Simulation summary

* Ru (space group Fm-3m), Cu on Ru's site at the intrinsic stacking fault on (111): r2SCAN (VASP) (remark: this method missed its lab check) change in fault energy per 1% of sites, estimated for a dilute random solid solution 17.6 mJ/m²